First-principles data

crystal; symmetry; system; theory; DOS within ~0.2 eV of E_F [states/eV per atom]
LiRh2As; Fm-3m; (110) surface, 10.3 Å film; DFT (r2SCAN); 0.420